First-principles data

formula & case & functional & remark & result \\
\hline
Cl substituting for Al at the Σ3 (111)[1-10] symmetric tilt grain boundary in CsCl-type IrAl & substituting on the most open Al site, one solute atom per 0.62 nm² & r2SCAN meta-GGA & not checked against measurements & energy change on moving the solute from a substitutional site in bulk IrAl to the segregation site -2.12 eV \\
Al substituting for Ir at the metastable form of the coincidence interface of IrAl(110) with O-terminated α-quartz SiO2(0001) & antisite coverage of 1 per 1.27 nm², lattice matching 10:6 (surface cells), θ = 0°, ε(SiO$_{2}$) = 1.4%, -0.6% & DFT (PBEsol) & not checked against measurements; an idealized interface, with no sites tried inside the SiO2; the partner has distorted; the clean interface may be only metastable & ΔE$_{seg}$ for the lowest-energy segregation site, bulk IrAl substitutional reference (negative = attractive) -5.29 eV \\